At the HSE06 level, a Ga dangling bond (backed by three N) with added NH2 near the interface of Al2SiO5 on GaN(0001) (at a depth of 0.8 Å in GaN, measured from interface 1 between its Ga face (0001) and Al2SiO5) (remark: one site in one model; the site was built around H, so may be tight; a lower structure may be missing; its depth differs with its charge; not checked against measurements) shows a binding energy (positive if bound) relative to a free NH2 radical (charge +1 before and after) of 0.16 eV. According to HISS, a Si dangling bond (backed by three N) with added NH2 near the interface of Si3N4 on the polar faces of GaN (5.1 Å into the amorphous Si3N4 from interface 2, the N face, (000-1), of GaN against Si3N4) (remark: one site in one model; the site was built around H, so may be tight; a lower structure may be missing; not checked against measurements) has a binding energy (positive if bound) relative to a free NH2 radical (charge 0 before and after) of 4.38 eV, a binding energy (positive if bound) relative to a free NH2 radical (Fermi level at the VBM of GaN) of 2.46 eV, a binding energy (positive if bound) relative to a free NH2 radical (Fermi level at mid-gap of GaN) of 4.38 eV and a binding energy (positive if bound) relative to a free NH2 radical (Fermi level at the CBM of GaN) of 3.80 eV. At the r2SCAN level, a Si dangling bond (backed by three C) with added NH2 near the interface of Al2O3 on 4H-SiC(0001) (0.9 Å inside 4H-SiC from interface 1, Al2O3/4H-SiC on the (0001) Si face) (remark: one site in one model; the site was built around H, so may be tight; a lower structure may be missing; the passivant also bonds to other atoms; its depth differs with its charge; not checked against measurements) shows a binding energy (positive if bound) relative to a free NH2 radical (charge 0 before and after) of 3.77 eV, a binding energy (positive if bound) relative to a free NH2 radical (Fermi level at the VBM of 4H-SiC) of 2.63 eV, a binding energy (positive if bound) relative to a free NH2 radical (Fermi level at mid-gap of 4H-SiC) of 3.77 eV and a binding energy (positive if bound) relative to a free NH2 radical (Fermi level at the CBM of 4H-SiC) of 3.29 eV.